Computed values

Q: What does ωB97M-V//ωB97X-D3(BJ) give for gaseous SiCpH (name: (cyclopentadienyl)hydridosilicon)?
A: The contribution of silicon 3p atomic orbitals to the molecular orbital holding the excess electron in the rearranged anion is 92 %, the contribution of carbon 2p atomic orbitals to the molecular orbital holding the excess electron in the rearranged anion is 5 % and the √⟨r²⟩ for the orbital holding the added electron in the rearranged anion is 2.1 Å.